## Cs2Ga2TaO5(AsO4) [P21/m]
r²SCAN results
shear elastic modulus: 40 GPa
modulus of elasticity in tension: 98 GPa

## barium scandium telluride BaSc₂Te₄ [Pnma]
r²SCAN results
cell volume per atom: 32.4 A^3/atom

## Cu₃Ge₅P₆ [I4̄3m]
HSE results
calculated band gap: 1.12 eV

## AgGaP2S6 [P-31c]
r2SCAN with the gap of HSE06, with independent particles results
largest principal value of the long-wavelength refractive index n∞: 2.75
effective single-oscillator energy: 5.6 eV

## Ag-Zn-Al compound Ag₅Zn₃Al₃ [R3m]
r²SCAN results
B0: 103 GPa

## Hf2Ti3GeO12 [Pc]
HSE results
calculated Eg^dir: 4.81 eV

## ZnIn₂TeS₃ [P2/m]
r2SCAN+rVV10 results
B0: 37 GPa

## LuCuO2 [P63/mmc]
r2SCAN+U results
formation energy: -2.66 eV per atom